First-principles data

tetragonal Pd5Ag6Sb (P4/mmm) by r2SCAN meta-GGA -> total magnetic moment per atom 0.00 μB per atom
Li2Cd3SnP4 (I-42m) by r2SCAN+rVV10 -> formation energy -0.34 eV atom⁻¹
Cd5Al6O14 (Cmc21) by r2SCAN meta-GGA -> total magnetic moment per atom 0.00 μB per atom
VAl2Ge (I4/mmm), (110) surface by r2SCAN meta-GGA -> surface energy 1.32 J m⁻²
Bi2O3 (Pbcn), temperature: 300 by r2SCAN meta-GGA -> r2SCAN Boltzmann-transport lattice thermal conductivity κl along the best-conducting direction at room temperature 3.26 W/(m K), isotropic average of the lattice thermal conductivity tensor at room temperature without isotopic disorder (phonon Boltzmann equation, r2SCAN meta-GGA) 2.55 W/(m K), four-phonon scattering fraction for heat-carrying modes at room temperature from the Boltzmann transport equation with r2SCAN 7.4 %, r2SCAN BTE mean free path Λ50 at 50% thermal conductivity accumulation at room temperature 22.3 nm, lattice thermal conductivity κa at room temperature from r2SCAN BTE calculations 3.26 W/(m K), lattice thermal conductivity along the b axis at room temperature (BTE, r2SCAN) 1.40 W/(m K)
monoclinic In2Si2O7 (P2_1/c) by a search for surface states (r2SCAN) -> calculated portion of the bandgap spanned by surface states 0.61 eV, calculated energy by which filled surface states extend into the bandgap 0.28 eV, calculated extent of unoccupied surface states into the band gap 0.33 eV
trigonal ordered Na0.5Li0.5NbTe2 (P-3m1), (0001) facet by r2SCAN+rVV10 (remark: may be polar) -> surface energy 0.87 J m⁻²
hexagonal NaSiO(OH)3 (P6_3) by r2SCAN+rVV10 -> shear elastic modulus 24 GPa, E 62 GPa